Within r²SCAN, the V_Ga(H)_3 defect near the interface of an Al$_{2}$O$_{3}$ overlayer on GaN(0001) (interface 1 (Al$_{2}$O$_{3}$ on Ga-polar GaN(0001)), 0.8 Å into the GaN) (remark: one site in one model; includes a wider rearrangement of the stack; not checked against measurements) is found to have an energy gained on binding 3 isolated hydrogen atoms, Fermi level at the CBM of GaN of 10.41 eV.
Within HSE, a near-interface Si vacancy bearing 3 H atoms in the Si$_{4}$O$_{5}$N$_{2}$/Si(001) stack (located in Si, interface 1 at a distance of 1.0 Å) (remark: one site in one model; a nearby site is lower; a lower state of another sort isn't counted; not checked against measurements) is found to have an E$_{bind}$(3 H) referenced to free atoms, positive for binding, q = -1 for both initial and final states of 8.93 eV.
Within r²SCAN, a C vacancy with added 3 H near the interface of nitrided SiO2 on the polar faces of 4H-SiC (3.8 Å from interface 1 into the 4H-SiC, Si-face (0001) 4H-SiC in contact with nitrided SiO$_{2}$) (remark: one site in one model; not checked against measurements) is found to have an E$_{bind}$(3 H) referenced to free atoms, positive for binding, q = +2 for both initial and final states of 5.30 eV, an E$_{bind}$(3 H) referenced to free atoms, positive for binding, q = +1 for both initial and final states of 7.60 eV, an E$_{bind}$(3 H) referenced to free atoms, positive for binding, q = 0 for both initial and final states of 7.26 eV, an E$_{bind}$(3 H) referenced to free atoms, positive for binding, q = -1 for both initial and final states of 7.25 eV, a binding energy (positive if bound) relative to 3 free H atoms (Fermi level at the VBM of 4H-SiC) of 6.57 eV and a binding energy (positive if bound) relative to 3 free H atoms (Fermi level at mid-gap of 4H-SiC) of 7.60 eV.